Computed values

formula	symmetry	case	theory	result
ordered Cs0.25K0.75Cl	R-3m, No. 166	under uniaxial strain of -1.6% in the [11-20] direction	DFT (PBE)	electron effective mass m* 0.45 mₑ
ordered InAs0.5Sb0.5	P4/mmm, No. 123	-	PET-MAD-S 1.6 (machine-learned potential)	average volume per atom 25.6 Å3/atom